Simulation summary

With r²SCAN, we obtain for a random mixed crystal of Gd0.75Y0.25AlO3 (Pnma) a mean sizes of spin moments in atomic spheres (Gd) of 6.86 μB.
Calculations on a random mixed crystal of Ni0.333Mg0.667Ta2O6 (P42/mnm) with r2SCAN+U yield a mean sizes of spin moments in atomic spheres (Ni) of 1.71 μB.
Calculations on a random mixed crystal of Lu0.625Y0.375VO3 (Pnma) with r2SCAN+U yield a mean sizes of spin moments in atomic spheres (V) of 1.52 μB.
Calculations on a random mixed crystal of Zr0.619Mo0.381S2 (P-3m1) with r2SCAN+rVV10 yield a mean sizes of spin moments in atomic spheres (Mo) of 0.62 μB.